Calculated properties

| Compound | Case | Method | Remark | Result |
|---|---|---|---|---|
| (100) germanium with a 2×1 dimer reconstruction and every dimer atom singly H-terminated | etch step F2(g) → F (on a further Ge) + F (on the site's own Ge), with none of the surface's bonds parted (the first reaction of F2 near the Ge-Ge back bond of (*Ge)2GeF2; once the site has reacted with 1 HF), simulation cell of 1.28 nm² | RPBE//r2SCAN+rVV10 | not checked against measurements | reaction energy from separated reactants to product -4.09 eV |
| interstitial F at the Σ11 (113)[1-10] symmetric tilt grain boundary in L12 Al3Sc | most stable interstitial segregation site, A = 1.11 nm² per solute atom | DFT (r2SCAN) | not checked against measurements | solute segregation energy from a bulk interstitial position in Al<sub>3</sub>Sc (negative for binding) -1.33 eV |